Computed values

## lithium aluminate in R-3m, No. 166
DFT-HSE06 results
calculated band-gap energy: 8.07 eV

## Au7Rb4Sn2 in R-3m, No. 166
DFT-PBE results
calculated band-gap energy: 0.00 eV

## Hf9Pb2C8 in R-3m
r2SCAN+rVV10 results
calculated band-gap energy: 0.00 eV

## SnO2 in P42/nmc
HSE06+D3 results
calculated band-gap energy: 2.90 eV
measured: SnO2 (rutile, P42/mnm): band gap 3.54 eV (298 K, direct)

## Cs2CuSbBr6 in R3m
DFT-HSE06 results
calculated band-gap energy: 2.48 eV

## ILaO4Pb3 in Cmcm, No. 63
HSE06+D3 results
calculated band-gap energy: 3.14 eV

## Br6ClHf2 in C2/m, No. 12
DFT-HSE06 results
calculated band-gap energy: 1.12 eV

## thallium lead iodide in Cmcm, No. 63
r2SCAN+rVV10 results
calculated band-gap energy: 2.44 eV
measured: band gap 2.3 eV

## K8O10P2 in C2/m, No. 12
DFT-r2SCAN results
calculated band-gap energy: 3.27 eV

## Li2CaSiO4 in I-42m
DFT-r2SCAN results
calculated band-gap energy: 6.21 eV

## NaSrSb in P4/nmm
DFT-HSE06 results
calculated band-gap energy: 1.56 eV

## seligmannite AsCuPbS3
DFT-HSE06 results
calculated band-gap energy: 1.70 eV
measured: band gap 1.33 eV (295 K)